First-principles data

Compound; System; Theory; Remark; Result
Al(CH3)F(a) → Al(CH3)(a) + F(a) on the Rh(111) facet; -; harmonic transition-state theory on r2SCAN+rVV10//rev-vdW-DF2; "the same calculation in rev-vdW-DF2 missed its lab check on barriers; the slab's lower magnetic state isn't used"; "decadic logarithm of the forward rate coefficient in s⁻¹ at 200 °C -2.6; decadic logarithm of the forward rate coefficient in s⁻¹ at 300 °C 0.2; decadic logarithm of the forward rate coefficient in s⁻¹ at 400 °C 2.2; lg(k_rev/s⁻¹) at 300 °C, site-normalised, unit coverages 11.5"
reaction MoH(Cp)* → MoH* + (Cp)* on Mo(111); -; harmonic transition-state theory on RPBE//rev-vdW-DF2; -; "decadic logarithm of the forward rate coefficient in s⁻¹ at 200 °C -1.0; decadic logarithm of the forward rate coefficient in s⁻¹ at 300 °C 1.4; decadic logarithm of the forward rate coefficient in s⁻¹ at 400 °C 3.0; lg(k_rev/s⁻¹) at 300 °C, site-normalised, unit coverages 5.0"
CHNH2(a) → CHNH(a) + H(a) on the Ru(0001) facet; -; harmonic transition-state theory on optB88-vdW//rev-vdW-DF2; the same calculation in rev-vdW-DF2 missed its lab check on barriers; "decadic logarithm of the forward rate coefficient in s⁻¹ at 200 °C 3.4; decadic logarithm of the forward rate coefficient in s⁻¹ at 300 °C 5.2; decadic logarithm of the forward rate coefficient in s⁻¹ at 400 °C 6.4; lg(k_rev/s⁻¹) at 300 °C, site-normalised, unit coverages 0.3"
reaction Ru(dmbd)(CO)3* → Ru(dmbd)(CO)2* + CO* on Al-terminated RuAl(100); dmbd: 2,3-dimethylbutadiene; harmonic transition-state theory on rev-vdW-DF2; this method missed its lab check on barriers; "decadic logarithm of the forward rate coefficient in s⁻¹ at 200 °C 5.3; decadic logarithm of the forward rate coefficient in s⁻¹ at 300 °C 6.6; decadic logarithm of the forward rate coefficient in s⁻¹ at 400 °C 7.5; lg(k_rev/s⁻¹) at 300 °C, site-normalised, unit coverages -4.8; log10 γ at 300 °C, γ = reaction probability per gas-surface collision -2.0"
Ta(CH3)(NH2)Cl2* dissociation to Ta(CH3)(NH)Cl2* + H* over ε-TaN(10-11) with N termination; -; harmonic transition-state theory on optB88-vdW//rev-vdW-DF2; the same calculation in rev-vdW-DF2 missed its lab check on barriers; "decadic logarithm of the forward rate coefficient in s⁻¹ at 200 °C 2.9; decadic logarithm of the forward rate coefficient in s⁻¹ at 300 °C 4.7; decadic logarithm of the forward rate coefficient in s⁻¹ at 400 °C 5.9; lg(k_rev/s⁻¹) at 300 °C, site-normalised, unit coverages -8.1"
reaction AlH2(iPr-amd)* → AlH2* + iPr-amd* on Al-terminated θ-CuAl2(001); iPr-amd: N,N'-diisopropylacetamidinate; harmonic transition-state theory on r2SCAN+rVV10//rev-vdW-DF2; "the same calculation in rev-vdW-DF2 missed its lab check on barriers; the barrier may be too low, as DFT didn't follow the whole path; DFT didn't follow the whole path"; "decadic logarithm of the forward rate coefficient in s⁻¹ at 200 °C 2.3; decadic logarithm of the forward rate coefficient in s⁻¹ at 300 °C 4.4; decadic logarithm of the forward rate coefficient in s⁻¹ at 400 °C 5.9; lg(k_rev/s⁻¹) at 300 °C, site-normalised, unit coverages 5.9; log10 γ at 300 °C, γ = reaction probability per gas-surface collision 0.0"
CH3O(a) → HCHO(a) + H(a) on the W(110) facet; -; harmonic transition-state theory on r2SCAN+rVV10//rev-vdW-DF2; the same calculation in rev-vdW-DF2 missed its lab check on barriers; "decadic logarithm of the forward rate coefficient in s⁻¹ at 200 °C 5.0; decadic logarithm of the forward rate coefficient in s⁻¹ at 300 °C 6.3; decadic logarithm of the forward rate coefficient in s⁻¹ at 400 °C 7.3; lg(k_rev/s⁻¹) at 300 °C, site-normalised, unit coverages 0.3"
the reaction CHC* → CH* + C* on Si-terminated PtSi(011) (axes b < a < c); -; harmonic transition-state theory on RPBE//rev-vdW-DF2; "the surface itself rearranges; only an estimate, as no saddle converged"; "decadic logarithm of the forward rate coefficient in s⁻¹ at 200 °C -19.0; decadic logarithm of the forward rate coefficient in s⁻¹ at 300 °C -13.7; decadic logarithm of the forward rate coefficient in s⁻¹ at 400 °C -10.0; lg(k_rev/s⁻¹) at 300 °C, site-normalised, unit coverages 6.4"